Simulation summary

We ran r²SCAN on rhombohedral ordered InP₀.₂₅Sb₀.₇₅ [R3m, rhombohedral] ((0001)-plane biaxial strain: -4.5%) and found that its calculated bandgap energy is 0.00 eV. When orthorhombic In₂SiO₅ [Cmcm, orthorhombic] is calculated with HSE06, the calculated bandgap energy is 3.42 eV. We ran evGW0@PBEsol on trigonal RhMgKCl₆ [P312, trigonal] and found that its calculated bandgap energy is 4.38 eV. When trigonal Bi₂In₂Se₅ [P3̄m1, trigonal] ((0001)-plane biaxial strain: -1.5%) is calculated with HSE06+D3(BJ), the calculated bandgap energy is 0.00 eV. When beta-PbO ((100)-plane biaxial strain: -0.5%) is calculated with HSE12, the calculated bandgap energy is 3.23 eV. Experiment gives unstrained PbO (massicot (β), Pbcm) a band gap of 2.8 eV (approximate value). We ran HSE06 on AuCuGa2TeSe3 [Cm] and found that its calculated bandgap energy is 0.50 eV. When monoclinic PbTiSr₂O₆ [C2/m, monoclinic] is calculated with HISS, the calculated bandgap energy is 4.13 eV. When cubic InAu₂Pd [Fm3̄m, cubic] is calculated with optB86b-vdW, the calculated bandgap energy is 0.00 eV. We ran mTASK on rhombohedral AlAgS₂ [R3̄m, rhombohedral] and found that its calculated bandgap energy is 3.15 eV. Measurements on AlAgS2 (chalcopyrite, I-42d) find a band gap of 3.13 eV. When orthorhombic Ge₂Sn₂Si₃C [Amm2, orthorhombic] is calculated with GGA-PBEsol, the calculated bandgap energy is 0.00 eV. When orthorhombic IrPb₂O₃ [Immm, orthorhombic] is calculated with HSEsol, the calculated bandgap energy is 0.00 eV. When orthorhombic VWTa₂C₄ [Cmmm, orthorhombic] is calculated with r²SCAN, the calculated bandgap energy is 0.00 eV.